Calculated properties

According to HSE06 at r2SCAN's lattice, Se on Si's site next to interstitial O in diamond cubic Si in Fd-3m (charge +1, Cs symmetry, local vibrational mode: the highest of 2, an asymmetric Si-O-Si stretch) has a harmonic wavenumber for a supercell of 64 lattice sites with single-k-point sampling of 1144 cm-1.

According to r2SCAN+rVV10, the band of the O-H stretch of weakly hydrogen-bonded OH bonded to Si (one mode per cell) at the reacting site after the step O-H* + GaMe3 → O-GaMe2* + CH4 on alpha-cristobalite SiO<sub>2</sub> (101) surface carrying 4.9 × 10¹⁴ single silanols/cm² (lateral cell size 1.6 nm²) (remark: such values missed their lab check in r2SCAN+rVV10; the product may have lower forms) has a band position (harmonic approximation) of 3636 cm-1 and a harmonic wavenumber after deuteration (H → D) of 2649 cm-1.